DFT results

splitting of a free InCl2 molecule into neutral InCl and Cl fragments / CCSD(T)//ωB97X-D3(BJ) (remark: not checked against measurements) / energy required to break the bond at T = 0 K 1.76 eV
Si, substitutional silver atom (AgSi), charge -2, spin 1/2, about C1 symmetry, nucleus: Si with 4 Si at 2.36 to 2.37 Å, 7.64 Å from the atom with the most spin / hybrid DFT (HSE06) / N↑ − N↓ in the atom's Voronoi cell 0.029 electrons / local s-channel spin population (PAW-sphere projection) 0.003 electrons / integrated p spin density inside the atomic PAW sphere 0.010 electrons / d-projected spin magnetization within the atom's PAW sphere 0.001 electrons
CHNH2* → CNH2* + H* step on the Si-terminated IrSi(011) slab (axes b < a < c) / harmonic transition-state theory on RPBE//rev-vdW-DF2 / log10 k_fwd (s⁻¹) at 200 °C 3.4 / log10 k_fwd (s⁻¹) at 300 °C 5.3 / log10 k_fwd (s⁻¹) at 400 °C 6.6 / log10 of the backward rate constant in site⁻¹ s⁻¹ at 300 °C and unit coverages 4.3
the gas-phase dissociative ionization e⁻ + SiMeBr3 → SiMeBr2 + Br⁺ + 2 e⁻ / ωB97M-V//ωB97X-D3(BJ) (remark: not checked against measurements) / E_th (thermochemical, 0 K) 15.67 eV
Ga0.75Sc0.25N (wurtzite), B content 8.33% of cation sites, 0 GPa, one Ga32Sc12B4N48 quasirandom supercell, lowest of the unconstrained ferroelectric switching paths found, 48 formula units / r2SCAN+rVV10 / volume per cation site at the transition state 23.35 Å^3 / c/a ratio at the transition state 1.551 / calculated bandgap (at the transition state) 2.58 eV
the gas-phase reaction ZrCl3(NHiPr) → ZrCl3(NH2) + propene / transition-state theory on ωB97M(2)//PBE0-D3(BJ) (remark: not checked against measurements) / log10(k∞/s⁻¹) at 200 °C -17.8 / log10(k∞/s⁻¹) at 300 °C -12.2 / log10(k∞/s⁻¹) at 400 °C -8.3
SiHI2 + Cl⁺ + 2e⁻ channel in the electron ionization of gas-phase SiHClI2 / ωB97M-V//ωB97X-D3(BJ) (remark: not checked against measurements) / E_th (thermochemical, 0 K) 17.52 eV
an isolated pair of neutral Rh and Pd atoms, lowest electronic state found, spin-unrestricted / scalar-relativistic PBE0 (remark: unlike r2SCAN's) / number of excess majority-spin electrons at a distance of 0.7 Å 3 / number of excess majority-spin electrons at a distance of 0.8 Å 3
AlN(10-10) at zero adsorbate coverage, etch step *NH2 + *NH → *N + NH3(g) (NH3 forming from NH2 and a neighbouring NH; once the site has reacted with 3 HF), 0.93 nm² surface cell / HSE06-D3(BJ)//r2SCAN+rVV10 (remark: not checked against measurements; a better way to the gas may need less) / product desorption energy 2.15 eV
Br substitutional at the Se site of freestanding single-layer InSe / r2SCAN+rVV10 (remark: depends on the cell's size; such values missed their lab check) / E(0/1-) - E_VBM 1.72 eV / E_CBM - E(0/1-) 0.35 eV / (0/-1) transition level referenced to vacuum -4.55 eV
aqueous conversion of [InCl5(H2O)]²⁻ (octahedral, singlet) to [InCl5]²⁻ (trigonal bipyramidal, singlet), water in the balanced reaction taken as liquid / r2SCAN-D4/SMD//B3LYP-D4 with no outer waters (remark: not checked against measurements) / standard Gibbs energy change at 25 °C -5.2 kJ/mol
(110)Si/SiO2 structure, O atom (bonded to 1 H at 0.99 Å and 2 Si at 1.74 to 1.75 Å; bonded to the added H; 3.5 Å into the amorphous SiO2 from the interface) at interstitial H (charge +1; 4.3 Å into the amorphous SiO2 from the interface) in a stack / r2SCAN ΔSCF on HSE06 geometries (remark: atoms' shifts narrowly missed their lab check; one small model of the interface) / O 1s binding energy shift with respect to the same atom without the defect 3.85 eV
monoclinic HfO2 [P21/c], Te on O's site, on the O site with 4 Hf neighbours at a mean 2.20 Å, net spin 0 μB at charge +4 and 1 μB at charge +3 / DD-r2SCAN (remark: it has rearranged away from the named sites; one charge is never the lowest (negative U); an unsure charge correction; such values missed their lab check) / luminescence band width at 0 K for capture of an electron by the defect with charge +4 0.53 eV
AlN (wurtzite), In content 33.3% of cation sites, (0001) film, ε_xx = ε_yy = -1%, single SQS cell (Al32In16N48) / r2SCAN+rVV10 (remark: not checked against measurements) / open-circuit LA velocity along c, v_L^D 8.63 km s⁻¹
polar orthorhombic HfO2 (space group Pca2_1) with 12.5% of the cations replaced by Sc and 12.5% by Nb, zero stress, single Hf24Sc4Nb4O64 SQS cell, homogeneous polarization switching with polar and spacer layers interchanged / DFT-PBEsol (remark: the same calculation in r2SCAN+rVV10 missed its lab check; real films switch at far lower fields) / intrinsic coercive field for forward switching, from the steepest slope of the energy path 13.4 MV/cm / backward intrinsic coercive field (maximum-slope estimate from the switching path) 15.7 MV/cm
a-SiO2 (4.1 OH/nm²) after the reaction O-H* + Mo(NMe2)4 → O-Mo(NMe2)3* + HNMe2, reaction Mo(NMe2)3* + H2 → MoH(NMe2)2* + HNMe2, lateral cell area 1.45 nm², under 10 Pa of gas / transition-state theory on ωB97M-V//r2SCAN+rVV10 (remark: not checked against measurements; a structure isn't fully relaxed; one patch of a glass that a learned potential made; the slab has a lower form) / base-10 logarithm of the reverse rate coefficient in s⁻¹ at 250 °C 5.9 / Arrhenius activation energy for desorption of the gaseous product at 250 °C 0.65 eV / log10 of the first-order rate constant for desorption of the gaseous product in s⁻¹ at 250 °C 11.6 / log10 of the reaction probability per impingement at T = 250 °C -11.8